Simulation summary

When the reaction [C2F3O2]* + Mo(CO)6 → [C2F3O2]Mo(CO)5* + CO at a full inhibitor layer of CF3COOH (bound by CF3COOH + OH* → C2O2F3* + H2O; 3.4 per nm²) on amorphous SiO$_{2}$ film surface with an areal OH density of 4.1/nm² (A = 1.45 nm², P = 10 Pa) is calculated with transition-state theory on optB88-vdW//r2SCAN+rVV10 (remark: not checked against measurements; one patch of a glass that a learned potential made; the slab has a lower form; with estimated vibrations), the E$_{A}$ (Arrhenius) for volatile product desorption at 250 °C is 0.10 eV and the base-10 logarithm of the product desorption rate constant in s⁻¹ at 250 °C is 12.6.
We ran transition-state theory on ωB97M-V//r2SCAN+rVV10 on the reaction N-H* + HfCl4 → N-HfCl3* + HCl on amorphous Si$_{3}$N$_{4}$, surface groups: 4.3 NH$_{2}$/nm² + 4.3 NH/nm² (A = 1.16 nm², P = 10 Pa) (remark: not checked against measurements; its edge-sharing tetrahedra may be unusually reactive; one patch of a glass that a learned potential made; the slab has a lower form) and found that its E$_{A}$ (Arrhenius) for volatile product desorption at 250 °C is 0.32 eV and its base-10 logarithm of the product desorption rate constant in s⁻¹ at 250 °C is 12.7.
We ran transition-state theory on r2SCAN+rVV10 on the reaction O-H* + Si2H6 → O-SiH3* + SiH4 on amorphous Al$_{2}$O$_{3}$ film surface with an areal OH density of 7.2/nm² (A = 1.11 nm², P = 10 Pa) (remark: not checked against measurements; one patch of a glass that a learned potential made; other bonds change too; the slab has a lower form) and found that its E$_{A}$ (Arrhenius) for volatile product desorption at 250 °C is 0.15 eV, its base-10 logarithm of the Arrhenius A factor for release of the gaseous product from the surface, in s⁻¹, at 250 °C is 13.6 and its base-10 logarithm of the product desorption rate constant in s⁻¹ at 250 °C is 12.2.